Computed values

| crystal | space group | case | method | remark | ²⁷Al nuclear quadrupole coupling constant (NQCC) [MHz] | ∫(ρ↑ − ρ↓) dV over the atom's Voronoi cell [electrons] |
|---|---|---|---|---|---|---|
| AlN (aluminium nitride) | - | hydrogen–germanium complex (H_i–Ge_Al), charge +1, spin 1/2, about Cs symmetry, nucleus: Al with 4 N at 1.87 to 1.92 Å, 4.04 Å from the atom with the most spin, mean of 2 alike | DD-PBE0 on HSE06 geometries | this charge is never the stable one | 3.89 | 0.008 |
| alpha-Al2O3 | R-3c | C on O's site next to C on O's site, charge 0, spin 1, about C1 symmetry, nucleus: Al with 5 O at 1.87 to 2.02 Å and 1 C at 1.97 Å, 2.78 Å from the atom with the most spin | PBEsol on HSE06 geometries | - | -7.43 | 0.069 |